First-principles data

Q: What does r²SCAN+rVV10 give for an unsupported (111) nanosheet comprising 5 cationic layers of orthorhombic Pca21-HfO2 (polar axis c, with 2 × (O replaced by NH) on each face per 45 Å² cell) (remark: not checked against measurements; includes the effect of the field from its faces' net charge)?
A: The excess stress per face along the cell's 7.11 Å edge (positive if tensile) is 2.67 N/m, the excess stress per face perpendicular to the cell's 7.11 Å edge (positive if tensile) is 3.50 N/m and the magnitude of the shear excess stress per face along the cell's 7.11 Å edge is 0.10 N/m.